Q: What does PBEsol give for BaFe4InO7 in F-43m, no. 216 (remark: not the ground state)?
A: The theoretical bandgap energy is 0.00 eV.